Crystal; Space group; System; Theory; Atomic volume [Å³ per atom]
ordered CuIn0.5Ga0.5O2; Pnnm; +1% biaxial strain parallel to (100); PBE; 13.0